When tetragonal strontium tungstate is calculated with DD-r2SCANH with spin-orbit coupling, the smallest vertical gap relative to the band gap Eg, both from DD-r2SCANH is 0.00 eV.
We ran GGA-PBE on NaOCN [Ima2] and found that its mass per unit volume is 1.86 g/cm³, its formation energy ΔEcp relative to the most competing phases is 60 meV/atom and its atomization energy per atom is 5.24 eV atom⁻¹.
When iron trifluoride [No. 136] is calculated with r2SCAN+U, the mass per unit volume is 3.67 g/cm³. Experimentally, FeF3 (R-3c) has a density of 3.52 g/cm³ (293 K).
When Al₂As₄Cs₂Si [No. 72] is calculated with r2SCAN+rVV10, the formation energy from the elements is -0.64 eV atom⁻¹.
We ran GGA-PBE on cubic sodium thioantimonate and found that its magnetic moment per atom is 0.00 μB/atom.
We ran r²SCAN on tantalum monoxide [No. 225] and found that its magnetic moment per atom is 0.00 μB/atom.
When IrPt8B [P-31m] is calculated with GGA-PBE, the formation energy from the elements is 0.00 eV atom⁻¹.
When MgNi₃Sb₃V₂ [No. 44] is calculated with r²SCAN, the formation energy from the elements is -0.32 eV atom⁻¹.
When gallium(III) phosphide is calculated with HSE, the computed min. direct gap is 2.80 eV. Measurements on it find a smallest direct gap of 2.78 eV (zincblende, 300 K, at zone centre).
When Al₂Ni₃Zn [No. 164] is calculated with r²SCAN, the shear elastic modulus is 64 GPa and the E-modulus is 172 GPa.
When Hg2P2Se6 [C2/c] is calculated with HSE06+D3, the magnetic moment per atom is 0.00 μB/atom.
When Ba₂Pd [No. 62] is calculated with r²SCAN, the V/N is 43.3 Å^3/atom.